{"formula": "β-Si3N4(0001) with 6.0 NH2 and 6.0 NH per nm²", "case": "F atom (bonded to N of the surface) of reacted ClF3 (split into ClF2 (with no bond to the surface) and F (on N)), coverage 0.67 per nm²", "xc": "r2SCAN ΔSCF on r2SCAN+rVV10 geometries", "remark": "its lab check passed, but had no case like this; other products may be lower; less sure, as electrons probably drifted into a level that the hole pulls down", "F 1s binding energy (referenced to the vacuum level of the adsorbate-free surface, calibrated to one measured line) [eV]": 690.77}